Simulation summary

When the arsenic–tellurium neutral-atom pair in isolation (lowest electronic state found, head-on collision, by centre-of-mass energy) is calculated with scalar-relativistic ωB97M-V (remark: not checked against measurements), the distance of closest approach (at 1000 eV) is 0.665 Å and the distance of closest approach (at 3000 eV) is 0.4701 Å.

When the potassium–platinum neutral-atom pair in isolation (lowest electronic state found, head-on collision, by centre-of-mass energy) is calculated with scalar-relativistic Hartree-Fock (remark: not checked against measurements; lacks spin-orbit coupling, which matters here), the distance of closest approach (at 3 eV) is 1.920 Å, the distance of closest approach (at 10 eV) is 1.622 Å, the distance of closest approach (at 30 eV) is 1.369 Å and the distance of closest approach (at 100 eV) is 1.091 Å.

When the silicon–chromium neutral-atom pair in isolation (lowest electronic state found, head-on collision, by centre-of-mass energy) is calculated with scalar-relativistic PBE0 (remark: not checked against measurements), the distance of closest approach (at 1 eV) is 1.743 Å, the distance of closest approach (at 3 eV) is 1.616 Å, the distance of closest approach (at 10 eV) is 1.397 Å, the distance of closest approach (at 30 eV) is 1.161 Å, the distance of closest approach (at 100 eV) is 0.908 Å and the distance of closest approach (at 300 eV) is 0.674 Å.

We ran scalar-relativistic Hartree-Fock on the arsenic–iodine neutral-atom pair in isolation (lowest electronic state found, head-on collision, by centre-of-mass energy) (remark: not checked against measurements) and found that its distance of closest approach (at 1 eV) is 2.088 Å, its distance of closest approach (at 3 eV) is 1.963 Å, its distance of closest approach (at 10 eV) is 1.747 Å, its distance of closest approach (at 30 eV) is 1.493 Å, its distance of closest approach (at 100 eV) is 1.181 Å and its distance of closest approach (at 300 eV) is 0.918 Å.

When the iron–tantalum neutral-atom pair in isolation (lowest electronic state found, head-on collision, by centre-of-mass energy) is calculated with scalar-relativistic CCSD(T) (remark: not checked against measurements; lacks spin-orbit coupling, which matters here), the distance of closest approach (at 10 eV) is 1.397 Å, the distance of closest approach (at 30 eV) is 1.239 Å and the distance of closest approach (at 100 eV) is 1.033 Å.

We ran scalar-relativistic ωB97M-V on the antimony–bismuth neutral-atom pair in isolation (lowest electronic state found, head-on collision, by centre-of-mass energy) (remark: not checked against measurements) and found that its distance of closest approach (at 300 eV) is 1.051 Å, its distance of closest approach (at 1000 eV) is 0.787 Å and its distance of closest approach (at 3000 eV) is 0.577 Å.

When the magnesium–scandium neutral-atom pair in isolation (lowest electronic state found, head-on collision, by centre-of-mass energy) is calculated with scalar-relativistic CCSD(T) (remark: not checked against measurements), the distance of closest approach (at 3 eV) is 2.019 Å, the distance of closest approach (at 10 eV) is 1.559 Å, the distance of closest approach (at 30 eV) is 1.230 Å, the distance of closest approach (at 300 eV) is 0.628 Å, the distance of closest approach (at 1000 eV) is 0.4189 Å and the distance of closest approach (at 3000 eV) is 0.2596 Å.

We ran scalar-relativistic LDA on the aluminum–argon neutral-atom pair in isolation (lowest electronic state found, head-on collision, by centre-of-mass energy) (remark: not checked against measurements) and found that its distance of closest approach (at 1000 eV) is 0.4188 Å and its distance of closest approach (at 3000 eV) is 0.2541 Å.